At the B3LYP-D4/C-PCM level, the intermediate in the aqueous oxidation of the Si-H bond of Si(SiH3)2(OH)-H (a cluster model of silicon) by H2O2 with F⁻ (3 further explicit waters, etchant at 1 mol/L, its parts already together, multistep oxidation; at this point: adduct) shows a r(Si–H_leaving) of 1.489 Å.